Calculated properties

LAK + Boltzmann transport predicts that hcp Ru(10-11) surface with a single O adatom per surface supercell (cut with its top layer 0.34 Å above the next, 105 Å² surface cell) (remark: the same calculation in r2SCAN missed its lab check) has a complement of the specularity parameter, 1 - p (0 for specular scattering) of 0.665, a ⟨Δρ·d⟩ per surface, average over current directions, thick film of 5.98 μΩ cm nm, a resistivity increase due to surface scattering times film thickness, per surface, for thick films carrying current along [1-210] of 5.65 μΩ cm nm, a resistivity increase due to surface scattering times film thickness, per surface, for thick films carrying current along [10-1-2] of 6.31 μΩ cm nm, a diffuse electron scattering cross section per defect of 14.7 Å² and a rise in ρd above the clean-surface value, normalised to one defect per nm² of 1.32 μΩ cm nm.

LAK + Boltzmann transport gives fcc Rh(100) with one adsorbed N atom per cell (116 Å² surface cell) (remark: the same calculation in r2SCAN missed its lab check) a complement of the specularity parameter, 1 - p (0 for specular scattering) of 0.588, a surface-scattering contribution to the resistivity–thickness product per surface, thick-film limit of 3.88 μΩ cm nm, a diffuse electron scattering cross section per defect of 17.1 Å² and a rise in ρd above the clean-surface value, normalised to one defect per nm² of 1.13 μΩ cm nm.